First-principles data

With r2SCAN+rVV10, we obtain for a loss peak (mostly the antisymmetric N-H stretch of NH2 bonded to Si) in the infrared difference spectrum (after less before, reacting groups only, field normal to the surface, 20 cm-1 line width) of the step N-H* + HfCl4 → N-HfCl3* + HCl on Si(100)-(2×1), with one NH2 and one H on each dimer, and every NH2 on the same side of the row (1.2 nm² cell) (remark: the product may have lower forms) a harmonic wavenumber of 3565 cm-1.
Calculations on an O atom (bonded to 2 Al at 1.69 to 1.73 Å with an angle of 120°; 3.4 Å from the defect's centre; 4.9 Å into the amorphous Al2O3 from the interface at the Ga face (0001) of Al0.25Ga0.75N) at an O vacancy (charge 0; 3.9 Å into the amorphous Al2O3 from the interface at the N face (000-1) of Al0.25Ga0.75N) in a stack of Al2O3 on Al0.25Ga0.75N(0001) with HSE06 ΔSCF (remark: atoms' shifts narrowly missed their lab check; one small model of the interface; the glass has partly ordered) yield a core-level O 1s binding-energy shift (relative to the mean line inside the amorphous Al2O3 without the defect) of -1.40 eV.